Computed values

| Compound | Symmetry | Case | Functional | Remark | Result |
|---|---|---|---|---|---|
| ZnPtBa(11$\bar{2}$0) | P$\bar{6}$m2 | 8.8 Å film | PBEsol | - | vacuum work function 2.91 eV |
| IrLiCs$_2$Br$_6$ | P$\bar{3}$m1 | - | PET-OMAD-S (machine-learned potential) | - | average volume per atom 30.6 Å³/atom |
| Sn$_4$CuAu$_2$ | C2/m | neutral native Sn interstitial ($\mathrm{Sn_{i}}$), 28-atom cell, from the pure elements | r2SCAN+SOC | doubtful: it includes the strain energy of another functional's geometry | defect formation enthalpy ΔH$_f$ 1.85 eV |
| Ga$_6$Pd$_5$NiHf$_6$ | P$\bar{6}$ | middle pair | HSE06 | doubtful: it includes the strain energy of another functional's geometry | pair interaction energy (negative = attractive) -0.038 eV |
| NbTa$_2$VC$_4$(11$\bar{2}$0) | R$\bar{3}$m | 4.6 Å film | r2SCAN | - | ⟨d$_{NN}$⟩ 2.117 Å; geometric slab thickness excluding atomic radii 3.186 Å; minimum nearest-neighbour distance 1.981 Å |
| Pb5SnS4Se2 | P-3m1 | (10-10) surface, 3.6 Å film | r2SCAN | - | surface energy 0.48 J/m2 |
| ZrLaSbO$_6$ | P312 | - | HSE06 | - | calculated maximum bandgap in the neighbourhood of the Fermi energy 5.146 eV; calculated ε(lowest unoccupied) − ε(highest occupied) 5.146 eV |
| SrHOCl(11$\bar{2}$0) | P6$_3$mc | 8.2 Å film | HISS | - | ionisation energy 7.70 eV |